First-principles data

Q: What does LDA+U give for CsTmTe2 (R-3m, no. 166)?
A: The density of states N(E) averaged over approximately E_F ± 0.2 eV is 1.422 states/eV per atom, the mean Fermi velocity ⟨v_F⟩ is 1.510 10⁵ m/s, the spin polarization P close to the Fermi level is -52.06 % and the maximum local spin moment is 1.296 Bohr magnetons.

Task: estimate the r2SCAN+SOC result for CdZnAg2Pd4 (P4/mmm, no. 123).
Answer: density of states N(E) averaged over approximately E_F ± 0.2 eV 0.243 states/eV per atom

Q: What does HISS give for Al2Ru (Cmcm, no. 63)?
A: The density of states N(E) averaged over approximately E_F ± 0.2 eV is 0.219 states/eV per atom, the G_VRH is 102.2 GPa, the Hill Young's modulus E_H is 260.5 GPa, the relative total energy (Fddd phase taken as zero) is 85.63 meV per atom, the Hill-averaged Poisson ratio is 0.274 and the longitudinal sound speed in the polycrystalline material is 7.186 km/s.

Task: estimate the rev-vdW-DF2 result for GeSi6C3 (R3m, no. 160) (3 GPa).
Answer: density of states N(E) averaged over approximately E_F ± 0.2 eV 0.285 states/eV per atom

Task: estimate the HSEsol result for HfTa2C (P63/mmc, no. 194) (15 GPa).
Answer: density of states N(E) averaged over approximately E_F ± 0.2 eV 0.655 states/eV per atom

Q: What does WC give for Au2Ag5 (C2/m, no. 12) (under biaxial strain of +1% in the (100) plane)?
A: The density of states N(E) averaged over approximately E_F ± 0.2 eV is 0.268 states/eV per atom.

Q: What does DFT-LDA give for NiHfSi3 (P2/m, no. 10) (under biaxial strain of +1.6% in the (100) plane)?
A: The density of states N(E) averaged over approximately E_F ± 0.2 eV is 0.205 states/eV per atom.

Task: estimate the AM05 result for NiCoPt (P3m1, no. 156).
Answer: density of states N(E) averaged over approximately E_F ± 0.2 eV 1.159 states/eV per atom, spin polarization P close to the Fermi level -66.97 % and maximum local spin moment 1.882 Bohr magnetons